Calculated properties

We ran r²SCAN+SOC on Pt2B [Fddd] and found that its electronic density of states near the Fermi level (within about 0.4 eV) is 0.289 states/eV per atom.

When a lanthanum-for-tungsten substitution in hexagonal WN [P-6m2] (12.5% La) is calculated with optPBE-vdW, the electronic density of states near the Fermi level (within about 0.4 eV) is 0.445 states/eV per atom.

When CrU2N3 [Immm] is calculated with DFT-r2SCAN (remark: doubtful), the electronic density of states near the Fermi level (within about 0.4 eV) is 0.774 states/eV per atom, the spin polarization around the Fermi energy is 44.87 % and the highest spin magnetic moment among all atomic sites is 1.750 μ_B.

When a neutral vacancy on the germanium sublattice in Ti6Ge2Si [P31m] (54-atom cell) is calculated with DFT-r2SCAN, the electronic density of states near the Fermi level (within about 0.4 eV) is 0.710 states/eV per atom.

When Zn4LaBa [P6/mmm] is calculated with vdW-DF3-opt2, the electronic density of states near the Fermi level (within about 0.4 eV) is 0.800 states/eV per atom.

When a neutral Sn vacancy in Cd3SnSe4 [P4/mmm] (32-atom cell) is calculated with DFT-r2SCAN, the electronic density of states near the Fermi level (within about 0.4 eV) is 0.144 states/eV per atom.

We ran PBEsol+SOC on Ni8Co4Fe [C2/m] and found that its electronic density of states near the Fermi level (within about 0.4 eV) is 1.155 states/eV per atom, its highest spin magnetic moment among all atomic sites is 2.607 μ_B and its max. abs. orbital moment on a single atom is 0.069 μ_B.

We ran mBEEF on a neutral vacancy on the indium sublattice in InPtV6 [Pm-3] (32-atom cell) and found that its electronic density of states near the Fermi level (within about 0.4 eV) is 1.207 states/eV per atom.

When a nickel-for-iron substitution in Co9Fe2Mn [P4/mmm] (25% Ni) is calculated with rVV10, the electronic density of states near the Fermi level (within about 0.4 eV) is 1.259 states/eV per atom, the spin polarization around the Fermi energy is -36.27 %, the net magnetic moment of the simulation cell (spin only) is 40.43 μ_B and the highest spin magnetic moment among all atomic sites is 2.612 μ_B.

When NbCaSr2O6 [P2_1/c] is calculated with r²SCAN-L, the electronic density of states near the Fermi level (within about 0.4 eV) is 1.010 states/eV per atom.

When Sr5InGa5 [P-6m2] is calculated with DFT (LDA), the electronic density of states near the Fermi level (within about 0.4 eV) is 0.556 states/eV per atom.

When neutral interstitial carbon in Cu7Ag [Cmmm] (32-atom cell) is calculated with HISS, the electronic density of states near the Fermi level (within about 0.4 eV) is 0.214 states/eV per atom.

When AgNbTaF12 [P1] is calculated with SG4, the electronic density of states near the Fermi level (within about 0.4 eV) is 0.214 states/eV per atom.

We ran DFT-HSE06 on a neutral vacancy on the tin sublattice in SnCa3 [P6_3/mmc] (24-atom cell) and found that its electronic density of states near the Fermi level (within about 0.4 eV) is 0.523 states/eV per atom.

When a zirconium-for-tantalum substitution (site 1 of 2) in TaTiC [R3m] (1 in 8) is calculated with r²SCAN-L, the electronic density of states near the Fermi level (within about 0.4 eV) is 0.643 states/eV per atom.

We ran DFT-r2SCAN on a chromium-for-yttrium substitution in orthorhombic NiYO3 perovskite (1 in 8) (remark: doubtful: the cells may differ in a second way, such as a distortion that only some of them made, so their differences needn't come from the stated change) and found that its electronic density of states near the Fermi level (within about 0.4 eV) is 0.132 states/eV per atom and its spin polarization around the Fermi energy is 97.90 %.

We ran DFT-PBEsol on a platinum-for-niobium substitution (12-fold site) in Nb5Se4 [I4/m] (6.67% Pt) and found that its electronic density of states near the Fermi level (within about 0.4 eV) is 0.537 states/eV per atom.

When a neutral vacancy on the indium sublattice in Sn2InAg7Au2 [P3m1] (48-atom cell) is calculated with DFT-HSE06, the electronic density of states near the Fermi level (within about 0.4 eV) is 0.263 states/eV per atom.

When Mo5VTi2N4 [Pmm2] is calculated with DFT (LDA), the electronic density of states near the Fermi level (within about 0.4 eV) is 0.571 states/eV per atom.

We ran DFT (LDA) on Y5Ge3C [P6_3/mcm] and found that its electronic density of states near the Fermi level (within about 0.4 eV) is 0.568 states/eV per atom.

We ran DFT-r2SCAN on a neutral vacancy on the lanthanum sublattice in BiPtLa [P6_3mc] (54-atom cell) and found that its electronic density of states near the Fermi level (within about 0.4 eV) is 0.248 states/eV per atom.

When a phosphorus-for-carbon substitution (9-fold site) in CrTiC [P-62m] (1 in 9) is calculated with DFT-r2SCAN, the electronic density of states near the Fermi level (within about 0.4 eV) is 0.435 states/eV per atom, the spin polarization around the Fermi energy is -58.08 %, the net magnetic moment of the simulation cell (spin only) is 10.47 μ_B and the highest spin magnetic moment among all atomic sites is 1.531 μ_B.

We ran DFT-PBEsol on neutral antisite platinum on the nickel sublattice in NiPt2Mg [P4/mmm] (32-atom cell) and found that its electronic density of states near the Fermi level (within about 0.4 eV) is 0.914 states/eV per atom, its spin polarization around the Fermi energy is -9.14 %, its net magnetic moment of the simulation cell (spin only) is 4.236 μ_B and its highest spin magnetic moment among all atomic sites is 0.494 μ_B.

When Al10CuAgMo4 [Pmmm] is calculated with DFT-r2SCAN, the electronic density of states near the Fermi level (within about 0.4 eV) is 0.156 states/eV per atom.

When a neutral Zn vacancy in Sc5Pd4Zn [P4/mmm] (40-atom cell) is calculated with SOGGA, the electronic density of states near the Fermi level (within about 0.4 eV) is 0.770 states/eV per atom.

When W5Ge4Si6 [I4mm] is calculated with MVS, the electronic density of states near the Fermi level (within about 0.4 eV) is 0.127 states/eV per atom.

We ran DFT (LDA) on GaCa3N [Pm-3m] and found that its electronic density of states near the Fermi level (within about 0.4 eV) is 0.718 states/eV per atom.

We ran HISS on a platinum-for-gold substitution in Cu3Au2 [P4/m] (1 in 12) and found that its electronic density of states near the Fermi level (within about 0.4 eV) is 0.196 states/eV per atom.

When Bi9La2Ca [P4/mmm] is calculated with HSEsol, the electronic density of states near the Fermi level (within about 0.4 eV) is 0.476 states/eV per atom.

When a neutral vacancy on the selenium sublattice (site 5 of 6) in Pt5S3Se6Te [P3m1] (45-atom cell) is calculated with HSE06+D3(BJ), the electronic density of states near the Fermi level (within about 0.4 eV) is 0.215 states/eV per atom.

When an ytterbium-for-scandium substitution in IrSc2O6 [P4_2/mnm] (1 in 8) is calculated with DFT-PBEsol, the electronic density of states near the Fermi level (within about 0.4 eV) is 0.794 states/eV per atom.

When AlRu6Ti5 [Immm] is calculated with DFT-PBEsol, the electronic density of states near the Fermi level (within about 0.4 eV) is 0.348 states/eV per atom.